We ran LDA on strontium-doped ZrO₂ in the polar Pca2_1 phase, Sr on 6.25% of cation sites with compensating V_O on 3.12% of O sites ((111) epitaxial film, 0% biaxial strain, alloy modeled by one Zr₃₀Sr₂O₆₂ SQS, polarization reversal of 32 formula units along the lowest path found without constraints) (remark: not checked against measurements) and found that its polarisation switching barrier is 24.5 meV per formula unit.
We ran r2SCAN on Mg/Mo co-substituted Pca2₁ HfO₂ (Mg on 6.25% of cation sites, Mo on 6.25% of cation sites) (σ = 0, Hf₂₈Mg₂Mo₂O₆₄ SQS (one configuration), homogeneous P reversal through Pbcm, O anions traversing the metal planes) (remark: not checked against measurements) and found that its polarisation switching barrier is 156.2 meV per formula unit, its energy offset of the reversed-polarization state from the starting state, without dopant migration is 3.9 meV per formula unit and its Ps = ΔP/2 along the c axis is 71.1 μC/cm2.
When polar orthorhombic Hf₀.₅Zr₀.₅O₂ (space group Pca2_1) with 6.25% of the cations replaced by Al and 3.12% of the anions replaced by F (all stresses relaxed to zero, one SQS model Hf₁₅Zr₁₅Al₂O₆₂F₂, homogeneous (not domain-wall) switching with polar and spacer layers swapped) is calculated with HSE06 on r2SCAN+rVV10 geometries (remark: not checked against measurements; may be too low, as this method's own top may lie elsewhere; another path to the same state is lower), the polarisation switching barrier is 29.9 meV per formula unit.
We ran HSE06 on r2SCAN+rVV10 geometries on ZrO₂ in the polar orthorhombic Pca2_1 phase (film orientation (101), biaxial strain -1%, switching mode uniform, path with polar and spacer layers exchanged) (remark: not checked against measurements; may be too low, as this method's own top may lie elsewhere; another path to the same state is lower) and found that its polarisation switching barrier is 35.6 meV per formula unit.
When zinc- and tin-codoped wurtzite GaN, with 12.5% and 12.5% of cation sites occupied, respectively (no applied stress, one quasirandom Ga₃₆Zn₆Sn₆N₄₈ supercell, lowest-energy route found for polarity inversion of 48 f.u., path unconstrained) is calculated with PBEsol (remark: not checked against measurements), the polarisation switching barrier is 100.7 meV per formula unit.
When Y/W co-substituted Pca2₁ HfO₂ (Y on 6.25% of cation sites, W on 3.12% of cation sites) (σ = 0, Hf₂₉Y₂WO₆₄ SQS (one configuration), homogeneous P reversal through Pbcm, O anions traversing the metal planes) is calculated with HSE06 on r2SCAN+rVV10 geometries (remark: not checked against measurements), the polarisation switching barrier is 193.2 meV per formula unit.
We ran r2SCAN on polar orthorhombic (Pca21) ZrO2 with Sc on 3.12% of the cation sites and V on 3.12% of the cation sites (stress-free, one quasi-random Zr30ScVO64 cell, uniform polarization reversal through the tetragonal structure) (remark: not checked against measurements; probably an upper bound) and found that its polarisation switching barrier is 24.3 meV per formula unit.
When magnesium- and titanium-codoped wurtzite AlN, with 16.7% and 16.7% of cation sites occupied, respectively (biaxially strained (-2%) (0001) film, single Al₃₂Mg₈Ti₈N₄₈ SQS, coherent polarization reversal through the layered hexagonal phase) is calculated with r2SCAN+rVV10 (remark: not checked against measurements), the polarisation switching barrier is 409.6 meV per formula unit, the energy offset of the reversed-polarization state from the starting state, without dopant migration is -1.0 meV per formula unit and the Ps = ΔP/2 along the c axis is 135.1 μC/cm2.
When polar o-Hf₀.₂₅Zr₀.₇₅O₂ with 6.25% of the cations replaced by Si (σ = 0, Zr₂₃Hf₇Si₂O₆₄ SQS (one configuration), homogeneous P reversal through Pbcm, O anions traversing the metal planes) is calculated with LDA (remark: not checked against measurements; a more distorted form of the stress-free polar phase is lower), the polarisation switching barrier is 170.5 meV per formula unit, the energy offset of the reversed-polarization state from the starting state, without dopant migration is 0.1 meV per formula unit and the Ps = ΔP/2 along the c axis is 80.1 μC/cm2.
When zinc-doped Hf₀.₅Zr₀.₅O₂ in the polar Pca2_1 phase, Zn on 3.12% of cation sites with compensating V_O on 1.56% of O sites ((111)-oriented film at 0% epitaxial strain, biaxial, one Zr₁₆Hf₁₅ZnO₆₃ special quasirandom structure, uniform switching through the t-phase) is calculated with PBEsol (remark: not checked against measurements), the polarisation switching barrier is 44.9 meV per formula unit, the energy offset of the reversed-polarization state from the starting state, without dopant migration is 9.4 meV per formula unit and the Ps = ΔP/2 along the c axis is 49.8 μC/cm2.
We ran PBEsol on indium-doped ZrO₂ in the polar Pca2_1 phase, In on 6.25% of cation sites with compensating V_O on 1.56% of O sites ((111) film, 0% biaxial strain, Zr₃₀In₂O₆₃ SQS cell, homogeneous polarization switching via Pbcm with O crossing the cation planes) (remark: not checked against measurements) and found that its polarisation switching barrier is 150.3 meV per formula unit, its energy offset of the reversed-polarization state from the starting state, without dopant migration is 10.9 meV per formula unit and its Ps = ΔP/2 along the c axis is 67.0 μC/cm2.
When polar orthorhombic (Pca21) Hf0.5Zr0.5O2 with Sr on 3.12% of the cation sites and compensating vacancies on 1.56% of the O sites ((001) film at +1% biaxial strain, one quasi-random Zr16Hf15SrO63 cell, uniform polarization reversal through the tetragonal structure) is calculated with r2SCAN+rVV10 (remark: not checked against measurements), the polarisation switching barrier is 56.4 meV per formula unit, the energy offset of the reversed-polarization state from the starting state, without dopant migration is 26.1 meV per formula unit and the Ps = ΔP/2 along the c axis is 45.3 μC/cm2.